Calculated properties

single Si atom adsorbed on a suspended 2H-MoS₂ monolayer by r²SCAN+rVV10 (remark: not checked against measurements) → formation energy when neutral (from diamond-structure Si) 3.28 eV
cobalt interstitial embedded in the layer of an unsupported 2H-WS₂ monolayer by rev-vdW-DF2 (remark: the same atoms are lower as another defect; not checked against measurements) → E_form of the neutral defect relative to bulk hcp Co 5.33 eV
V_Se–F_Se vacancy–substitution complex, coplanar, in isolated monolayer 2H-WSe₂ by DFT-HSE06 (remark: the same atoms are lower as another defect; a lower bound, as the guest's own compounds aren't counted; not checked against measurements) → neutral dopant formation energy in W-rich conditions with F₂(g) as the F reference 0.67 eV, neutral dopant formation energy in Se-rich conditions with F₂(g) as the F reference 2.62 eV